Calculated properties

Task: estimate the HSE result for the Zr–Ge complex (Zr_Al–Ge_Al) in α-Al2O3 in R-3c (charge -1, spin 1/2, about C3 symmetry, nucleus: Al with 6 O at 1.79 to 1.99 Å, 2.99 Å from the atom with the most spin, mean of 3 alike) (remark: the isotropic part lacks core polarization).
Answer: a_iso(²⁷Al) 4.10 MHz and ²⁷Al dipolar hyperfine coupling b (A_∥ = a_iso + 2b) 0.41 MHz

Task: estimate the rev-vdW-DF2 result for an ordered monolayer of the alcohol C8H18O (R-OH → RO* + H*, R = octyl, H* on a surface anion) on adsorbate-free RuO2(110) (2.55 molecules/nm², 1 per cell) (remark: not checked against measurements; r2SCAN+rVV10's magnetism here may be an artefact; without spin, though the layer may be magnetic).
Answer: ΔE_rxn per molecule (vs uncoated surface + gas, negative if favourable) -2.44 eV and reaction energy per unit area relative to the uncoated surface and gas-phase molecules (negative = favorable) -6.2 eV/nm²

Task: estimate the r²SCAN result for an O atom (bonded to 1 In, 1 Ga and 2 Zn; 3.17 Å from the defect) at an O vacancy (charge 0; the missing O was bonded to 2 In and 2 Zn; nearest metals Zn at 1.6 Å, Zn at 1.7 Å, In at 2.0 Å, In at 2.3 Å and Ga at 3.3 Å) in amorphous mixed oxide of indium, gallium and zinc in the atomic proportions 5:1:3 (remark: such values missed their lab check; a learned potential made the glass; the structure isn't a minimum in HSE06).
Answer: electric quadrupole coupling constant C_Q of the O-17 nucleus -2.04 MHz and quadrupolar asymmetry 0.48

Task: estimate the transition-state theory on rev-vdW-DF2//r2SCAN+rVV10 result for the reaction GeH4(g) + NH2* → NH(GeH3)* + H2(g) (exchange with a surface group; the two bonds swap partners) at a surface In atom on otherwise hydrogen-covered InN(0001) surface (H coverage of 3/4 monolayer, adjacent In-H group, surface supercell of 1.30 nm²) (remark: not checked against measurements; a lower path may exist; the saddle may be that of another motion; the surface rearranged as it relaxed).
Answer: base-10 logarithm of the per-site rate (s⁻¹, per free site) of barrier crossing from the gas at 1 Torr and 400 °C -0.3, base-10 logarithm of the per-site rate (s⁻¹, per free site) of barrier crossing from the gas at 1 Torr and 550 °C 0.5, base-10 logarithm of the per-site rate (s⁻¹, per free site) of barrier crossing from the gas at 1 Torr and 700 °C 1.1, log10 k_int (k_int in s⁻¹, from an intermediate) at 400 °C 4.2, log10 k_int (k_int in s⁻¹, from an intermediate) at 550 °C 5.9 and log10 k_int (k_int in s⁻¹, from an intermediate) at 700 °C 7.1

Task: estimate the HSE06 ΔSCF on r2SCAN+rVV10 geometries result for a Cl atom (bonded to Zr; one of 3 alike) of intact adsorbed ZrCl4 on fluorinated monoclinic HfO2(-111), with 18.3 F per nm² (coverage 0.76 per nm²) (remark: not checked against measurements; the surface is metastable, as it has a lower form; partly dissociated, with a bond stretched by over 18%).
Answer: Cl 2p3/2 BE shift (reference: Cl attached to Zr in ZrCl4 vapor) -1.33 eV

Task: estimate the r2SCAN ΔSCF result for an In atom (neighbours O at 2.06, 2.11, 2.14 and 2.24 Å; H at 1.81 Å; nearest metal Ga at 3.05 Å; 1.81 Å from the defect) at an O vacancy holding one H (charge +1; as H on metal; the missing O was bonded to 3 In; nearest metals In at 1.9 Å, In at 2.1 Å, In at 2.3 Å, In at 3.1 Å and Ga at 3.3 Å) in amorphous In-Ga-Zn oxide (In:Ga:Zn = 2:1:1) (remark: not checked against measurements; a learned potential made the glass; without the cell's charged background, about 0.2 eV higher per unit of positive charge).
Answer: indium 3d core-level binding energy minus its mean value in the film without defects 0.35 eV

Q: What does HSE06 ΔSCF give for a Ga atom (bonded to 3 N at 1.90 to 1.94 Å and 1 S at 2.25 Å; bonded to the added S; 1.6 Å into the GaN from the interface at the N face (000-1) of GaN) at an N dangling bond (backed by three Ga) with S in place of the N (charge 0; 0.6 Å into the GaN from the interface at the N face (000-1) of GaN) in a stack of Al2SiO5/GaN(0001) (remark: atoms' shifts narrowly missed their lab check; one small model of the interface)?
A: The Ga 2p BE shift (reference: mean line position inside defect-free GaN) is -0.09 eV.

Q: What does r2SCAN with HSE06 band edges give for a Ca atom occupying a B lattice site in Al7BN8 in Cm (alloy with an ordered atomic arrangement) (remark: a further charge may be stable; this method missed its lab check)?
A: The maximum stable charge state, q_max is 0.00 e and the minimum stable charge q_min is -1 e.

Q: What does r2SCAN+rVV10 give for the reaction La* + 3 Cl* + 2 PF3(g) → La vacancy + LaCl3(PF3)2(g) at a top La atom (originally bonded to 8 Cl) on LaCl3(10-10) facet (surface unit cell of 1.96 nm²) (remark: not checked against measurements)?
A: The overall reaction energy, normalized per atom removed is 4.05 eV.

Task: estimate the r2SCAN+rVV10 result for the band of the skeletal bend at CH bonded to two C and Hf (the lower in wavenumber of 2 such; 2 modes per cell) at the reacting site before the step O-Hf(C5H5)(NMe2)(OH)* + H2O → O-Hf(C5H5)(OH)2* + HNMe2 (earlier: HfCp(NMe2)3 binds at O-H and loses NMe2 as HNMe2, then H2O replaces the grafted group's NMe2 with OH, releasing HNMe2) on (101) surface of α-cristobalite SiO2 with 4.9 Q³ silanols/nm² (1.6 nm² supercell).
Answer: contribution of the assigned motion to the band 78 %

Q: What does r²SCAN give for an In atom (bonded to 6 O at 2.01 to 2.52 Å) in amorphous indium gallium oxide with an atomic In:Ga ratio of 1:5 (non-defective cell, melt-quench realization 3) (remark: such values missed their lab check, which had only other elements; a learned potential made the glass)?
A: The nuclear quadrupole interaction constant C_Q(¹¹⁵In) is -377 MHz and the quadrupolar asymmetry is 0.42.

Task: estimate the result of a mean-field microkinetic model on RPBE//rev-vdW-DF2 (worse than guessing on published processes) for thermal ALD of Ti5Si3 on Si/Ti-terminated Ti5Si3(0001) using TiI4, SiH4 and H2 in sequence (doses: 10 Pa for 2 s then 100 Pa for 10 s then 100 Pa for 10 s, with 5 s purges) (remark: this model missed its lab check; near this end, growth may be false, as it's under a layer whose volatility is assumed).
Answer: onset temperature of the ALD window in a scan from 50 to 400 °C 175 °C

Task: estimate the r²SCAN result for an O atom (bonded to 2 In and 2 Zn; 3.19 Å from the defect) at two interstitial H from a split H2 (charge 0; as one H on metal and a hydroxyl; the metals nearest to either H are Zn at 1.6 Å, Zn at 2.3 Å, Zn at 2.4 Å, Zn at 2.4 Å and Zn at 2.6 Å) in amorphous indium zinc oxide with an atomic In:Zn ratio of 1:3 (remark: such values missed their lab check; a learned potential made the glass).
Answer: electric quadrupole coupling constant C_Q of the O-17 nucleus 1.44 MHz and quadrupolar asymmetry 0.68

Task: estimate the G0W0@ωB97X-D3(BJ)//ωB97X-D3(BJ) result for gaseous SbH(tBu)2 (name: bis(tert-butyl)hydridoantimony) (remark: not checked against measurements).
Answer: ionization energy of occupied level 2, counted from the highest, degenerate levels grouped 9.3 eV, ionization energy of occupied level 3, counted from the highest, degenerate levels grouped 10.6 eV, ionization energy of occupied level 4, counted from the highest, degenerate levels grouped 11.7 eV, ionization energy of occupied level 5, counted from the highest, degenerate levels grouped 12.0 eV, ionization energy of occupied level 6, counted from the highest, degenerate levels grouped 13.1 eV and ionization energy of occupied level 7, counted from the highest, degenerate levels grouped 13.6 eV

Q: What does r²SCAN give for an O atom (bonded to 2 In and 1 Ga; 3.93 Å from the defect) at interstitial H (charge +1; as a hydroxyl; nearest metals Zn at 2.4 Å, Zn at 2.5 Å, Zn at 2.7 Å, Zn at 2.8 Å and Ga at 3.1 Å) in amorphous In-Ga-Zn oxide (In:Ga:Zn = 3:1:2) (remark: such values missed their lab check; a learned potential made the glass)?
A: The electric quadrupole coupling constant C_Q of the O-17 nucleus is 4.99 MHz and the quadrupolar asymmetry is 0.26.

Q: What does GGA-PBEsol give for amorphous Ta45N30O25 (melt-quenched) (remark: a learned potential made the glass)?
A: The ρ is 11.9 g/cm^3.

Q: What does GGA-PBEsol give for Cr solute at the Cu(111)∥bcc-Ta(110) CSL interface (1 solute per 0.78 nm², 14:10 surface unit cell match, twist angle 10.2°, Ta strain 3.1% and -2.7%) (remark: the same calculation in r2SCAN missed its lab check; an idealized interface, with no sites tried inside the Ta; the conductor would break within itself first)?
A: The ΔW_sep per solute atom (Rice-Wang), solute on the Ta fracture surface, negative for embrittlement is 0.60 eV.

Task: estimate the LAK on r2SCAN geometries result for an O atom (bonded to 2 Ga and 1 Zn; 2.52 Å from the defect) at an O vacancy holding two H (charge +2; as one H on metal and a hydroxyl; the missing O was bonded to 2 Ga and 1 Zn; nearest metals Ga at 1.9 Å, Ga at 1.9 Å, Ga at 2.9 Å, Zn at 3.0 Å and Zn at 3.3 Å) in amorphous gallium zinc oxide with an atomic Ga:Zn ratio of 1:2 (remark: such values missed their lab check; a learned potential made the glass; the sign means little, as η is near 1).
Answer: electric quadrupole coupling constant C_Q of the O-17 nucleus 5.03 MHz

Q: What does r²SCAN give for Cl replacing Si at the coincidence interface between Si-terminated NiSi2(111) and Si-terminated 3C-SiC(111) (Γ = 1/1.13 atoms/nm², 9:13 interface supercell, twisted by 13.9°, SiC lattice strained 2.9% and 2.9%) (remark: not checked against measurements; an idealized interface, with no sites tried inside the SiC; the conductor would break within itself first; includes a transfer of charge that parted faces wouldn't have)?
A: The surface segregation energy from a substitutional site in bulk NiSi2 to the SiC fracture surface (negative if favorable) is -5.28 eV.

Q: What does ωB97M-V/SMD//B3LYP-D4 give for the aqueous oxidation of the Si-H bond of SiH(GeH3)2-H (a SiGe cluster model) by peracetic acid with HF (microsolvated by 3 additional waters, 1 M etchant with its components preassociated, oxidation in a single step) (remark: this method missed its lab check)?
A: The ΔG(separated reactants → reactant complex) at 25 °C is 28.5 kJ mol⁻¹, the ΔG(separated reactants → TS) at 25 °C with Si–O/H–O forming, Si–H/O–O breaking and 4 H transferring is 142.2 kJ mol⁻¹ and the Gibbs free energy change from the separated reactants to the product complex at 25 °C is -391.8 kJ mol⁻¹.

Q: What does HSE give for a Si vacancy with added H near the interface of pseudomorphic Si0.75Ge0.25 on Si(001) (3.4 Å into the Si from interface 1) (remark: one site in one model; one charge is only metastable; this method missed its lab check)?
A: The +1/0 CTL relative to the Si0.75Ge0.25 VBM is -0.09 eV and the -1/-2 CTL relative to the Si0.75Ge0.25 VBM is 0.95 eV.

Task: estimate the RPBE//r2SCAN+rVV10 result for the etch step (*Si)2SiI2 → the surface without it + SiI2(g) (SiI2 leaving; once the site has reacted with 1 HI) on hydrogen-terminated silicon (111) with one Si-H bond per top-layer atom (1.15 nm² supercell) (remark: r2SCAN+rVV10 missed its lab check on barriers; the product is barely a minimum; the saddle may be that of another motion).
Answer: activation energy of the reverse reaction starting from the adsorbed products -0.05 eV

Task: estimate the r²SCAN result for a Re atom occupying a Si lattice site in 3C-SiC in F-43m (q = +1, 2 unpaired spins).
Answer: Re self-force constant (same in all directions) 28.9 eV/Å²

Task: estimate the r2SCAN+rVV10//rev-vdW-DF2 result for the O-transfer step from adsorbed CCCHC(O)CO to the Rh(100) surface, CCCHC(O)CO* → CCCHC(C)O* + O* (remark: the same calculation in rev-vdW-DF2 missed its lab check).
Answer: E_TS − E_IS, with the adsorbed reactant as initial state 1.17 eV